Simulation summary

Rb2CaMgSb2 (#115) (uniaxially strained by -1% along [001]) was studied in hybrid DFT (HSE06), where its calculated energy gap equals 1.8 eV.

A freestanding sheet of ordered CdSe0.5Te0.5 was studied in DFT (PBEsol), where its mean nearest-neighbor separation equals 2.786 angstrom, its distance between the outermost atomic planes equals 3.464 angstrom, its lattice constant a equals 3.960 angstrom and its first-shell ⟨d⟩ at the Cd site equals 2.809 angstrom.

MoAu7 (#187) was studied in v2-sregTM, where its average DOS within approximately ±0.2 eV of the Fermi level equals 0.612 states/eV per atom.

Zr6GeP2 (#189) was studied in SevenNet-0 (machine-learned potential) (remark: without LO-TO splitting), where its highest Γ-point phonon frequency equals 294 cm^-1.

Li4CdN2 (C2/m) (+1.2% biaxial strain in the (0001) plane) was studied in DFT (PBEsol) (remark: doubtful), where its electron effective mass m* equals 0.62 m_e.

Within SevenNet-0 (machine-learned potential), FeAg8 (#139) is found to have a formation energy per atom of 0.1 eV per atom.

Within DSH, Cl (#64) (uniaxially strained by +2.25% along [100]) is found to have a calculated Eg (direct) of 6.530 eV.

RbVBr6 (#216) (with the lattice vectors of CsVBr6) was studied in hybrid DFT (HSE06), where its mean nearest-neighbor separation equals 2.601 angstrom and its mean distance d_avg of the 12 nearest atoms from the Rb site equals 3.854 angstrom.